Calculated properties

At the DFT (LDA) level, InAlP2 (space group P-4m2) (+1.5% biaxial strain in the (110) plane) shows a mean atomic volume of 22.5 Å³/atom.

At the PET-OMAD-S (machine-learned potential) level, tetragonal B₄AsBi₃ (space group I4̄2m, No. 121) shows a mean atomic volume of 18.3 Å³/atom.

At the DFT-PBEsol level, ScGa4N5 (space group I4/m) shows a mean atomic volume of 9.8 Å³/atom.

At the DFT-HSE06 level, orthorhombic AuPdRhZr (space group Pmmm, No. 47) shows a mean atomic volume of 16.2 Å³/atom.